Relaxed structures from a DFT study of Hf on Si's site at the 30° Shockley partial in Si (Fd-3m)

They can include metastable forms and reference structures, such as a clean host or a free molecule. Learned potentials proposed many of the starting structures, and made any amorphous part.

The defect in the dipole's cell (HfSi575, charge +2), relaxed in r2SCAN:
576
Lattice="20.5541 -18.8822 0.9265 19.5229 18.8822 -0.7957 0 0 15.3992" pbc="T T T"
Si 11.991 9.028 -0.321
Si 27.571 9.819 -0.266
Si 16.499 5.887 -0.154
Si 25.388 6.667 -0.166
Si 25.364 9.018 -0.184
Si 14.227 9.818 -0.215
Si 14.246 12.19 -0.207
Si 16.552 3.53 -0.083
Si 23.233 3.526 -0.057
Si 23.176 5.881 -0.12
Si 18.724 6.666 -0.124
Si 18.704 9.025 -0.147
Si 20.928 9.804 -0.14
Si 20.937 12.163 -0.118
Si 23.156 12.948 -0.142
Si 16.49 12.958 -0.136
Si 16.545 15.32 -0.07
Si 23.194 15.305 -0.078
Si 21.023 2.739 -0.039
Si 18.789 16.107 -0.04
Si 12.379 -0.412 0.14
Si 18.92 -0.398 0.085
Si 14.552 0.388 0.07
Si 21.128 0.384 0.069
Si 12.423 -2.779 0.265
Si 25.748 -2.762 0.274
Si 28.085 -6.675 0.411
Si 10.289 -6.036 0.433
Si 10.283 -3.727 0.431
Si 8.048 -6.729 0.548
Si 30.321 -5.859 0.516
Si 30.324 -3.477 0.471
Si 5.876 -2.771 0.659
Si 32.588 -2.707 0.804
Si 5.958 -0.391 0.832
Si 3.793 0.41 0.921
Si 39.523 -0.405 1.034
Si 37.318 0.397 1.065
Si 32.787 -0.353 1.209
Si 4.068 2.763 1.156
Si 6.335 3.528 1.237
Si 6.38 5.892 1.318
Si 33.114 3.611 1.428
Si 33.136 5.949 1.485
Si 8.628 6.643 1.519
Si 10.876 9.83 1.582
Si 9.186 -0.624 1.709
Si 10.952 2.693 1.678
Si 30.905 2.889 1.696
Si 13.136 5.878 1.679
Si 28.685 6.76 1.651
Si 15.354 9.031 1.722
Si 28.68 9.088 1.652
Si 24.253 9.798 1.749
Si 13.176 3.515 1.763
Si 26.546 3.547 1.818
Si 19.842 5.882 1.811
Si 26.502 5.902 1.757
Si 15.367 6.667 1.754
Si 22.06 6.662 1.804
Si 22.036 9.018 1.784
Si 17.586 9.808 1.773
Si 24.252 12.149 1.768
Si 17.603 12.17 1.792
Si 19.833 12.951 1.812
Si 17.681 2.744 1.866
Si 24.347 2.744 1.875
Si 19.9 3.525 1.875
Si 19.885 15.31 1.879
Si 22.11 16.105 1.866
Si 15.599 -0.399 2.043
Si 22.251 -0.405 2.003
Si 28.813 -0.388 1.997
Si 11.247 0.368 2.037
Si 17.805 0.39 2.008
Si 24.446 0.389 1.985
Si 17.961 -16.122 2.087
Si 20.187 -15.325 2.068
Si 20.175 -3.539 2.12
Si 15.727 -2.754 2.131
Si 22.392 -2.759 2.131
Si 20.243 -12.966 2.151
Si 15.825 -12.159 2.204
Si 22.472 -12.184 2.167
Si 15.825 -9.809 2.233
Si 22.489 -9.823 2.2
Si 18.041 -9.029 2.195
Si 24.72 -9.047 2.248
Si 18.016 -6.675 2.184
Si 24.708 -6.684 2.229
Si 13.573 -5.903 2.245
Si 20.233 -5.895 2.176
Si 13.527 -3.55 2.193
Si 26.899 -3.537 2.235
Si 26.939 -5.9 2.309
Si 9.169 -2.883 2.322
Si 29.122 -2.716 2.32
Si 30.876 0.617 2.263
Si 29.201 -9.859 2.405
Si 11.389 -9.058 2.354
Si 11.376 -6.721 2.372
Si 31.451 -6.673 2.467
Si 6.941 -5.956 2.492
Si 6.959 -3.617 2.536
Si 33.696 -5.907 2.643
Si 33.74 -3.541 2.707
Si 7.256 0.366 2.688
Si 36.008 -2.775 2.792
Si 2.723 -0.408 2.832
Si 0.532 0.398 2.871
Si 36.282 -0.419 2.997
Si 34.113 0.385 3.056
Si 7.479 2.704 3.147
Si 34.201 2.761 3.297
Si 32.031 6.719 3.429
Si 9.749 3.43 3.535
Si 9.754 5.821 3.477
Si 11.993 9.023 3.532
Si 29.795 3.724 3.586
Si 29.789 6.034 3.564
Si 11.989 6.643 3.579
Si 14.231 9.805 3.638
Si 27.573 9.835 3.598
Si 14.32 2.737 3.73
Si 27.658 2.766 3.74
Si 16.494 5.886 3.698
Si 23.178 5.886 3.733
Si 18.721 6.665 3.728
Si 25.388 6.678 3.686
Si 18.703 9.025 3.704
Si 25.365 9.03 3.669
Si 20.928 9.806 3.711
Si 14.255 12.173 3.651
Si 20.941 12.166 3.731
Si 16.495 12.948 3.72
Si 23.164 12.949 3.708
Si 21.025 2.742 3.813
Si 16.547 3.526 3.772
Si 23.233 3.531 3.794
Si 16.554 15.308 3.79
Si 23.213 15.309 3.768
Si 18.792 16.102 3.816
Si 18.946 -0.397 3.931
Si 25.521 -0.404 3.94
Si 21.146 0.387 3.919
Si 27.694 0.398 3.89
Si 21.282 -16.118 3.985
Si 16.884 -15.318 4.034
Si 23.521 -15.324 4.012
Si 19.056 -2.753 4.035
Si 12.228 -0.427 4.046
Si 14.443 0.386 3.952
Si 16.922 -12.96 4.111
Si 23.581 -12.964 4.094
Si 19.14 -12.176 4.084
Si 19.149 -9.817 4.117
Si 21.372 -9.038 4.121
Si 21.352 -6.679 4.108
Si 16.904 -5.894 4.109
Si 23.577 -5.903 4.138
Si 16.847 -3.54 4.056
Si 23.524 -3.546 4.076
Si 12.416 -2.772 4.123
Si 25.744 -2.753 4.121
Si 25.822 -12.191 4.16
Si 12.51 -9.831 4.249
Si 25.846 -9.823 4.185
Si 14.716 -9.03 4.167
Si 14.693 -6.679 4.158
Si 28.086 -9.046 4.302
Si 28.094 -6.666 4.256
Si 10.244 -5.91 4.292
Si 10.224 -3.55 4.296
Si 30.345 -3.46 4.296
Si 8.039 -6.707 4.41
Si 30.331 -5.848 4.353
Si 5.916 -2.794 4.503
Si 32.634 -2.744 4.631
Si 6.131 -0.431 4.624
Si 3.921 0.39 4.728
Si 30.94 0.612 4.733
Si 39.525 -0.412 4.915
Si 33.003 -0.412 4.957
Si 37.344 0.395 4.96
Si 4.086 2.753 4.996
Si 6.348 3.518 5.071
Si 33.142 3.61 5.248
Si 6.388 5.886 5.159
Si 33.146 5.948 5.326
Si 30.943 2.863 5.407
Si 8.633 6.642 5.363
Si 10.875 9.837 5.429
Si 10.923 2.68 5.544
Si 13.127 5.867 5.534
Si 28.693 6.739 5.516
Si 28.685 9.072 5.509
Si 13.16 3.5 5.618
Si 26.501 5.902 5.607
Si 15.36 6.66 5.608
Si 15.352 9.025 5.579
Si 22.035 9.018 5.637
Si 17.586 9.804 5.626
Si 24.251 9.796 5.605
Si 24.246 12.147 5.626
Si 17.606 12.166 5.647
Si 28.999 -0.36 5.728
Si 17.687 2.746 5.716
Si 24.347 2.744 5.727
Si 19.906 3.527 5.728
Si 26.544 3.548 5.658
Si 19.844 5.883 5.663
Si 22.062 6.663 5.657
Si 19.836 12.95 5.663
Si 19.892 15.31 5.731
Si 22.12 16.106 5.71
Si 17.828 0.392 5.838
Si 17.969 -16.119 5.941
Si 20.19 -15.32 5.922
Si 15.631 -0.4 5.854
Si 22.243 -0.405 5.869
Si 24.438 0.389 5.854
Si 20.244 -12.961 6.002
Si 15.832 -12.156 6.049
Si 22.472 -12.176 6.019
Si 22.492 -9.815 6.049
Si 18.043 -9.028 6.046
Si 18.016 -6.674 6.037
Si 20.233 -5.895 6.027
Si 13.533 -3.555 6.042
Si 20.175 -3.539 5.972
Si 15.732 -2.755 5.973
Si 22.392 -2.758 5.981
Si 11.091 0.349 5.986
Si 15.827 -9.807 6.082
Si 24.725 -9.037 6.098
Si 24.719 -6.673 6.076
Si 13.577 -5.908 6.087
Si 26.923 -3.516 6.073
Si 29.159 -2.695 6.147
Si 11.389 -9.064 6.177
Si 11.378 -6.727 6.172
Si 26.953 -5.884 6.152
Si 29.204 -9.858 6.251
Si 31.448 -6.663 6.315
Si 9.142 -2.871 6.301
Si 6.932 -5.954 6.358
Si 6.939 -3.617 6.422
Si 33.699 -5.918 6.495
Si 33.75 -3.558 6.561
Si 36.009 -2.777 6.647
Si 2.781 -0.406 6.642
Si 7.089 0.395 6.64
Si 0.586 0.397 6.704
Si 36.244 -0.415 6.865
Si 34.068 0.408 6.902
Si 9.141 -0.619 6.954
Si 7.449 2.723 7.017
Si 34.188 2.767 7.142
Si 9.746 5.828 7.331
Si 32.037 6.719 7.27
Si 9.733 3.441 7.391
Si 29.849 3.581 7.396
Si 29.83 5.93 7.391
Si 11.984 6.648 7.429
Si 11.991 9.028 7.381
Si 27.57 9.819 7.447
Si 16.498 5.889 7.549
Si 25.391 6.664 7.541
Si 25.365 9.016 7.522
Si 14.229 9.811 7.493
Si 14.252 12.18 7.512
Si 14.331 2.736 7.577
Si 27.673 2.766 7.572
Si 16.551 3.531 7.62
Si 23.178 5.88 7.586
Si 18.723 6.667 7.579
Si 18.703 9.026 7.558
Si 20.926 9.806 7.563
Si 20.935 12.165 7.587
Si 23.154 12.949 7.562
Si 16.494 12.952 7.572
Si 16.554 15.312 7.647
Si 23.191 15.307 7.626
Si 25.635 -0.399 7.747
Si 27.844 0.42 7.658
Si 21.03 2.739 7.668
Si 23.243 3.525 7.651
Si 18.796 16.106 7.667
Si 21.293 -16.118 7.832
Si 12.377 -0.411 7.841
Si 18.922 -0.398 7.793
Si 14.549 0.388 7.772
Si 21.132 0.384 7.78
Si 16.88 -15.32 7.884
Si 23.531 -15.326 7.853
Si 23.587 -12.966 7.938
Si 19.14 -12.176 7.934
Si 16.842 -3.537 7.908
Si 23.536 -3.539 7.92
Si 19.052 -2.753 7.886
Si 16.921 -12.961 7.959
Si 25.828 -12.196 8.004
Si 19.152 -9.817 7.966
Si 25.849 -9.826 8.031
Si 14.712 -9.033 8.016
Si 21.375 -9.035 7.971
Si 14.685 -6.682 8.01
Si 21.359 -6.676 7.956
Si 16.897 -5.893 7.96
Si 23.586 -5.898 7.985
Si 12.421 -2.779 7.965
Si 25.762 -2.751 7.961
Si 12.498 -9.817 8.096
Si 28.087 -9.046 8.149
Si 28.094 -6.665 8.103
Si 10.287 -6.034 8.135
Si 10.281 -3.725 8.132
Si 30.34 -3.447 8.145
Si 30.328 -5.84 8.204
Si 8.047 -6.728 8.257
Si 5.873 -2.769 8.364
Si 32.631 -2.766 8.48
Si 5.952 -0.389 8.538
Si 3.785 0.411 8.629
Si 33.018 -0.444 8.796
Si 39.555 -0.409 8.751
Si 37.363 0.393 8.802
Si 4.066 2.763 8.858
Si 6.333 3.529 8.937
Si 6.379 5.893 9.018
Si 33.147 3.593 9.112
Si 33.146 5.936 9.169
Si 8.627 6.645 9.218
Si 30.948 2.831 9.312
Si 28.715 6.703 9.332
Si 28.695 9.049 9.347
Si 10.874 9.84 9.279
Si 9.184 -0.623 9.411
Si 31.037 0.518 9.402
Si 10.95 2.694 9.378
Si 13.135 5.879 9.38
Si 15.352 9.032 9.432
Si 13.174 3.516 9.463
Si 26.584 3.529 9.515
Si 19.843 5.881 9.513
Si 26.519 5.887 9.459
Si 15.365 6.668 9.458
Si 22.061 6.662 9.506
Si 22.036 9.017 9.486
Si 17.584 9.81 9.478
Si 24.253 9.798 9.451
Si 24.252 12.149 9.47
Si 17.6 12.172 9.503
Si 19.83 12.953 9.518
Si 28.899 -0.396 9.625
Si 17.682 2.744 9.567
Si 24.376 2.738 9.581
Si 19.901 3.524 9.576
Si 19.882 15.312 9.59
Si 22.107 16.107 9.571
Si 15.597 -0.401 9.744
Si 22.291 -0.404 9.699
Si 11.244 0.368 9.737
Si 17.804 0.389 9.71
Si 24.507 0.383 9.668
Si 17.97 -16.119 9.79
Si 20.193 -15.323 9.769
Si 20.182 -3.537 9.818
Si 15.726 -2.756 9.83
Si 22.403 -2.759 9.827
Si 20.247 -12.964 9.85
Si 15.832 -12.162 9.899
Si 22.475 -12.181 9.866
Si 15.827 -9.811 9.93
Si 22.492 -9.82 9.898
Si 18.043 -9.03 9.894
Si 24.724 -9.044 9.945
Si 18.019 -6.674 9.882
Si 24.714 -6.68 9.924
Si 13.572 -5.906 9.943
Si 20.237 -5.894 9.873
Si 13.526 -3.552 9.892
Si 26.911 -3.533 9.921
Si 11.392 -9.065 10.049
Si 26.947 -5.898 10.003
Si 9.168 -2.882 10.023
Si 29.143 -2.726 10.019
Si 29.201 -9.855 10.103
Si 11.375 -6.726 10.07
Si 31.445 -6.66 10.167
Si 6.94 -5.955 10.196
Si 6.959 -3.616 10.239
Si 33.69 -5.897 10.355
Si 33.727 -3.53 10.438
Si 7.255 0.368 10.389
Si 35.998 -2.766 10.498
Si 2.716 -0.407 10.547
Si 0.522 0.397 10.599
Si 36.262 -0.408 10.711
Si 34.069 0.363 10.795
Si 7.478 2.707 10.847
Si 34.2 2.746 10.999
Si 32.056 6.708 11.121
Si 9.748 3.433 11.235
Si 9.753 5.823 11.176
Si 11.99 9.029 11.231
Si 29.866 3.663 11.305
Si 29.825 5.99 11.26
Si 11.987 6.648 11.278
Si 14.225 9.816 11.344
Si 27.582 9.813 11.288
Si 14.318 2.736 11.429
Si 16.493 5.885 11.399
Si 23.185 5.881 11.429
Si 18.72 6.665 11.428
Si 25.398 6.669 11.383
Si 18.703 9.025 11.405
Si 25.37 9.022 11.366
Si 20.927 9.806 11.411
Si 14.243 12.188 11.364
Si 20.941 12.166 11.432
Si 16.484 12.96 11.426
Si 23.164 12.95 11.408
Si 21.032 2.74 11.509
Si 27.686 2.747 11.463
Si 16.545 3.525 11.47
Si 23.244 3.525 11.491
Si 16.535 15.323 11.502
Si 23.214 15.31 11.47
Si 18.776 16.106 11.523
Si 18.958 -0.398 11.624
Si 25.555 -0.438 11.645
Si 21.164 0.385 11.61
Si 27.74 0.36 11.616
Si 21.277 -16.118 11.692
Si 16.879 -15.319 11.735
Si 23.517 -15.325 11.714
Si 19.06 -2.754 11.732
Si 12.226 -0.429 11.745
Si 14.44 0.385 11.651
Si 16.923 -12.959 11.811
Si 23.578 -12.965 11.795
Si 19.141 -12.176 11.782
Si 19.15 -9.816 11.816
Si 21.374 -9.038 11.82
Si 21.354 -6.679 11.806
Si 16.906 -5.895 11.807
Si 23.581 -5.907 11.836
Si 16.85 -3.541 11.754
Si 23.528 -3.548 11.774
Si 12.415 -2.775 11.822
Si 25.761 -2.783 11.824
Si 25.819 -12.192 11.86
Si 12.51 -9.838 11.943
Si 25.843 -9.826 11.884
Si 14.718 -9.034 11.865
Si 14.694 -6.682 11.855
Hf 30.331 0.952 11.875
Si 28.082 -9.048 12.001
Si 28.086 -6.67 11.957
Si 10.246 -5.914 11.99
Si 10.224 -3.553 11.995
Si 30.335 -3.461 12.016
Si 8.045 -6.722 12.104
Si 30.318 -5.846 12.054
Si 5.916 -2.791 12.204
Si 32.584 -2.651 12.321
Si 6.133 -0.429 12.325
Si 3.923 0.392 12.433
Si 39.476 -0.408 12.638
Si 32.662 -0.262 12.571
Si 37.276 0.395 12.697
Si 4.085 2.754 12.697
Si 6.347 3.519 12.771
Si 33.176 3.663 12.95
Si 6.387 5.886 12.859
Si 33.172 5.985 13.032
Si 8.632 6.644 13.064
Si 10.873 9.841 13.129
Si 10.923 2.68 13.243
Si 13.126 5.869 13.232
Si 28.707 6.706 13.216
Si 28.693 9.049 13.199
Si 31.012 2.953 13.299
Si 13.159 3.501 13.316
Si 26.507 5.892 13.304
Si 15.359 6.661 13.307
Si 15.351 9.026 13.277
Si 22.037 9.016 13.332
Si 17.584 9.806 13.324
Si 24.253 9.795 13.299
Si 24.249 12.145 13.322
Si 17.604 12.169 13.344
Si 17.687 2.744 13.411
Si 24.354 2.741 13.425
Si 19.904 3.525 13.421
Si 26.556 3.537 13.376
Si 19.845 5.881 13.358
Si 22.063 6.661 13.351
Si 19.834 12.952 13.362
Si 19.89 15.311 13.428
Si 22.118 16.107 13.409
Si 15.632 -0.401 13.548
Si 17.83 0.39 13.529
Si 17.949 -16.121 13.649
Si 20.176 -15.324 13.626
Si 22.258 -0.407 13.559
Si 24.461 0.387 13.558
Si 20.236 -12.965 13.704
Si 22.465 -12.182 13.719
Si 22.485 -9.823 13.75
Si 18.051 -9.019 13.746
Si 18.021 -6.667 13.736
Si 20.238 -5.891 13.726
Si 13.533 -3.557 13.739
Si 20.179 -3.536 13.67
Si 15.732 -2.757 13.671
Si 22.397 -2.76 13.68
Si 29.074 -0.406 13.684
Si 11.093 0.349 13.685
Si 15.851 -12.132 13.75
Si 15.837 -9.789 13.783
Si 24.717 -9.049 13.798
Si 24.706 -6.689 13.778
Si 13.578 -5.911 13.785
Si 26.904 -3.551 13.793
Si 11.392 -9.071 13.874
Si 11.379 -6.733 13.87
Si 26.937 -5.91 13.858
Si 29.13 -2.751 13.888
Si 29.201 -9.856 13.952
Si 31.438 -6.659 14.016
Si 6.935 -5.957 14.049
Si 9.144 -2.873 13.999
Si 6.943 -3.62 14.117
Si 33.674 -5.87 14.195
Si 33.699 -3.49 14.256
Si 35.966 -2.75 14.349
Si 2.774 -0.406 14.34
Si 7.096 0.396 14.338
Si 0.576 0.397 14.401
Si 36.064 -0.38 14.575
Si 33.817 0.427 14.596
Si 9.145 -0.621 14.652
Si 7.452 2.724 14.716
Si 34.149 2.77 14.861
Si 9.747 5.829 15.03
Si 32.034 6.725 14.98
Si 9.735 3.441 15.091
Si 29.813 5.969 15.141
Si 11.985 6.648 15.128
Si 29.818 3.637 15.178
Si 14.332 2.735 15.274
Si 27.66 2.756 15.299
Si 27.765 0.401 15.429
Si 21.288 -16.119 15.532
Si 25.58 -0.411 15.49
Si 16.853 -15.325 15.591
Si 23.528 -15.327 15.553
Si 23.583 -12.968 15.639
Si 19.133 -12.18 15.637
Si 16.842 -3.536 15.607
Si 23.525 -3.546 15.626
Si 19.052 -2.753 15.584
Si 16.911 -12.964 15.664
Si 25.825 -12.199 15.705
Si 19.148 -9.82 15.668
Si 25.845 -9.831 15.733
Si 14.713 -9.029 15.718
Si 21.371 -9.04 15.672
Si 14.685 -6.679 15.711
Si 21.353 -6.681 15.658
Si 16.898 -5.892 15.66
Si 23.579 -5.905 15.688
Si 12.497 -9.812 15.8
Si 28.083 -9.052 15.852
